Hf3TaSiGe (space group Aem2) by r2SCAN → theoretical density 12.50 g/cm3, average nearest-neighbor distance 2.697 Å, a 9.045 Å, b lattice parameter 5.213 Å, c-axis length 9.210 Å
ZnCuAs (space group P6₃mc, no. 186), (11-20) biaxial strain, ε = -4.5% by LDA → average DOS within approximately ±0.2 eV of the Fermi level 0.065 states/eV per atom
SrY2S3 (space group P-3m1), P3m1 order with 33% unlike pairs by MACE-MPA-0 (machine-learned potential) → average volume per atom 23.1 A^3/atom
TiCaBr₅ (space group C2/c, no. 15) by r2SCAN → ΔHf -1.85 eV/atom
Pb5Ge3O8 (space group Cm) by r2SCAN → ΔHf -1.24 eV/atom
CoCuLaP₂ (space group I-4m2, no. 119) by mBEEF (remark: doubtful: it relaxed to a cell whose proportions differ from the given one's by over 8%) → average volume per atom 16.2 A^3/atom
CaAg2Se2 (space group P-3m1) by PET-OMAD-S (machine-learned potential) → c44 21.46 GPa, ν_VRH 0.336, aggregate compressional wave velocity VP 3.697 km/s, transverse sound velocity vt of the polycrystalline aggregate 1.839 km/s, ΘD (elastic) 218.7 K
AlZr₃Te (space group Cmcm, no. 63) by HSEsol → calculated energy gap 0.00 eV